DFT results

Experiment gives unstrained UAl2 (Fd-3m) a band gap of 0 eV (a metal, no gap). When UAl2 (space group Fd-3m) (+3% uniaxial strain along [001]) is calculated with HISS, the calculated band gap is 0.00 eV.